{"formula": "Sb4SSeTe4", "case": "neutral Sb vacancy (site 4 of 4) in a sheet, 20-atom cell", "xc": "revTPSS", "remark": "doubtful", "cell spin magnetic moment [Bohr magnetons]": 0.003, "max. atomic spin moment m_s [Bohr magnetons]": 0.000}
{"formula": "Sr2GdNbO6", "sg": "P21/c", "case": "Y substituting for Sr, 12.5% Y", "xc": "GGA-PBEsol", "remark": "doubtful", "cell spin magnetic moment [Bohr magnetons]": 28.7, "max. atomic spin moment m_s [Bohr magnetons]": 6.841}
{"formula": "Cd3AsI3", "sg": "Pm, No. 6", "case": "neutral V_{As} defect, supercell size: 28 atoms", "xc": "GGA-PBEsol", "remark": "doubtful", "cell spin magnetic moment [Bohr magnetons]": 0.333, "max. atomic spin moment m_s [Bohr magnetons]": 0.027}
{"formula": "TaTlF6", "sg": "R-3m, No. 166", "case": "neutral Ta_{i} defect, supercell size: 24 atoms", "xc": "TASK", "cell spin magnetic moment [Bohr magnetons]": 1, "max. atomic spin moment m_s [Bohr magnetons]": 0.434}
{"formula": "CuBC4N4", "sg": "P-43m", "case": "Zn substituting for B, 1 in 4", "xc": "GGA-PBEsol", "cell spin magnetic moment [Bohr magnetons]": 0.999, "max. atomic spin moment m_s [Bohr magnetons]": 0.196}
{"formula": "BiTl2ScSe4", "sg": "P2/m, No. 10", "case": "neutral Bi_{Tl} defect (site 1 of 2), supercell size: 32 atoms", "xc": "mTASK", "cell spin magnetic moment [Bohr magnetons]": 0.000, "max. atomic spin moment m_s [Bohr magnetons]": 0.002}
{"formula": "Hf5S8Se2", "case": "neutral V_{Hf} defect (next to 4 S and 2 Se) in a sheet, supercell size: 30 atoms", "xc": "r2SCAN+D3(BJ)", "remark": "doubtful: the moment doesn't fit the electron count, so bands are partly filled on this k-mesh", "cell spin magnetic moment [Bohr magnetons]": 0.669, "max. atomic spin moment m_s [Bohr magnetons]": 0.397}
{"formula": "CZTS", "sg": "I-4, No. 82", "case": "Mo_{Sn} defect, 1 out of 5", "xc": "TASK", "cell spin magnetic moment [Bohr magnetons]": 2, "max. atomic spin moment m_s [Bohr magnetons]": 1.729}
{"formula": "InBi2ScO6", "sg": "R3, No. 146", "case": "Pb_{Bi} defect (site 2 of 2), 1 out of 8", "xc": "r²SCAN", "cell spin magnetic moment [Bohr magnetons]": 1, "max. atomic spin moment m_s [Bohr magnetons]": 0.175}
{"formula": "palmierite-type Nb2Ba3O8", "sg": "R-3m, No. 166", "case": "Hf_{Nb} defect, 1 out of 4", "xc": "GAM", "cell spin magnetic moment [Bohr magnetons]": 1, "max. atomic spin moment m_s [Bohr magnetons]": 0.265}
{"formula": "BaZrSiO5", "sg": "C2/c", "case": "K substituting for Ba, 1 in 4", "xc": "r2SCAN+D3(BJ)-ATM", "cell spin magnetic moment [Bohr magnetons]": 1, "max. atomic spin moment m_s [Bohr magnetons]": 0.158}
{"formula": "Rb2CoI4", "sg": "P21/m", "case": "neutral Co interstitial, 28-atom cell", "xc": "GGA-PBEsol", "cell spin magnetic moment [Bohr magnetons]": 13, "max. atomic spin moment m_s [Bohr magnetons]": 2.196}
{"formula": "chromium dinitride", "sg": "P-6m2, No. 187", "case": "neutral N_{i} defect, supercell size: 36 atoms", "xc": "TM", "cell spin magnetic moment [Bohr magnetons]": 1.004, "max. atomic spin moment m_s [Bohr magnetons]": 0.274}
{"formula": "lithium tantalate", "sg": "P-1, No. 2", "case": "N_{O} defect (site 2 of 3), 1 out of 18", "xc": "r2SCAN+D3(BJ)-ATM", "cell spin magnetic moment [Bohr magnetons]": 1, "max. atomic spin moment m_s [Bohr magnetons]": 0.665}
{"formula": "CoLaN3", "sg": "C2/m, No. 12", "case": "neutral V_{N} defect (site 1 of 3), supercell size: 30 atoms", "xc": "r2SCAN+rVV10", "cell spin magnetic moment [Bohr magnetons]": 1, "max. atomic spin moment m_s [Bohr magnetons]": 0.839}
{"formula": "MnCs3I5", "sg": "I4/mcm, No. 140", "case": "neutral I_{i} defect, supercell size: 36 atoms", "xc": "r2SCAN+rVV10", "cell spin magnetic moment [Bohr magnetons]": 19, "max. atomic spin moment m_s [Bohr magnetons]": 4.512}
{"formula": "AlLaB2O6", "sg": "R-3, No. 148", "case": "Ca_{La} defect, 1 out of 4", "xc": "GGA-PBEsol", "cell spin magnetic moment [Bohr magnetons]": 1, "max. atomic spin moment m_s [Bohr magnetons]": 0.045}
{"formula": "ZnMgSe2", "sg": "P3m1, No. 156", "case": "neutral V_{Zn} defect (site 2 of 3), supercell size: 36 atoms", "xc": "r²SCAN", "remark": "doubtful: the moment doesn't fit the electron count, so bands are partly filled on this k-mesh", "cell spin magnetic moment [Bohr magnetons]": 1.75, "max. atomic spin moment m_s [Bohr magnetons]": 0.314}
{"formula": "α-tungsten trioxide", "sg": "P4/ncc, No. 130", "case": "Lu_{W} defect, 1 out of 8", "xc": "BEEF-vdW", "cell spin magnetic moment [Bohr magnetons]": 3, "max. atomic spin moment m_s [Bohr magnetons]": 0.855}
{"formula": "Y2MnNi4P3", "sg": "P-4m2", "case": "neutral Ni vacancy (site 2 of 3), 40-atom cell", "xc": "HSE03", "cell spin magnetic moment [Bohr magnetons]": 18.3, "max. atomic spin moment m_s [Bohr magnetons]": 4.009}
{"formula": "chalcopyrite copper gallium sulfide", "sg": "I-42d, No. 122", "case": "Pt_{Ga} defect, 1 out of 8", "xc": "r2SCAN+rVV10", "remark": "doubtful: the moment doesn't fit the electron count, so bands are partly filled on this k-mesh", "cell spin magnetic moment [Bohr magnetons]": 1.593, "max. atomic spin moment m_s [Bohr magnetons]": 0.485}
{"formula": "Ni2Sc2O7", "sg": "Fd-3m, No. 227", "case": "Co_{Ni} defect, 1 out of 8", "xc": "GGA-PBEsol", "cell spin magnetic moment [Bohr magnetons]": 1, "max. atomic spin moment m_s [Bohr magnetons]": 0.759}
{"formula": "MnPO4", "sg": "Pnma", "case": "Ti substituting for Mn, 12.5% Ti", "xc": "WC", "remark": "not the ground state", "cell spin magnetic moment [Bohr magnetons]": 29, "max. atomic spin moment m_s [Bohr magnetons]": 3.976}
{"formula": "Li2Ti6O13", "sg": "C2/m", "case": "Ta substituting for Ti (site 2 of 3), 1 in 12", "xc": "r2SCAN+D3(BJ)-ATM", "cell spin magnetic moment [Bohr magnetons]": 1, "max. atomic spin moment m_s [Bohr magnetons]": 0.209}